Computed values

According to DD-PBE0 on HSE06 geometries, Au on Si's site next to N on Si's site in diamond cubic Si (Fd-3m) (charge +1, spin 1/2, about C1 symmetry, nucleus: Si with 4 Si at 2.35 to 2.39 Å, 5.97 Å from the atom with the most spin) (remark: the isotropic part lacks core polarization) has an isotropic hyperfine interaction with the ²⁹Si nucleus of -10.9 MHz and a b(²⁹Si) (A∥ = a + 2b) of -3.07 MHz.

According to DD-PBE0 on HSE06 geometries, a Mg-on-Si substitution complexed with a H interstitial in 4H-silicon carbide (4H polytype, charge 0, spin 1/2, on the quasi-cubic site of Si, about C1 symmetry, nucleus: Si with 4 C at 1.86 to 1.91 Å, 1.87 Å from the atom with the most spin) (remark: the isotropic part lacks core polarization) has an isotropic hyperfine interaction with the ²⁹Si nucleus of 21.6 MHz and a b(²⁹Si) (A∥ = a + 2b) of 0.25 MHz.